First-principles data

Calculations on a surface Ru atom (bonded to 2 H and 9 Ru; level with the adsorbate-free surface's top heavy atom; one of 2 alike) beside reacted NH2 (turned into NH3 (with H from the slab, on Ru)) on (0001) surface of ruthenium with every fcc hollow occupied by one hydrogen atom (0.99 nm⁻² coverage) with RPBE ΔSCF on r²SCAN+rVV10 geometries (remark: other products may be lower) yield a core-level Ru 3d5/2 binding energy (from the Fermi level, calibrated to one measured line) of 279.73 eV and a core-level Ru 3d5/2 binding-energy shift (relative to the substrate's own line) of -0.27 eV.